PET-OMAD-S (machine-learned potential) run on Cu2In2Te3S in C2 finished: mean atomic volume = 27.2 Å³/atom
r2SCAN run on alpha-Ti3AlC2 finished: unit-cell edge length a = 3.069 Å, unit cell dimension c = 18.64 Å, ρ = 4.251 g/cm³, avg. NN distance r_NN = 2.230 Å [experimental value: a = 3.07, c = 18.57 Å (MAX phase), density 4.21 g/cm³]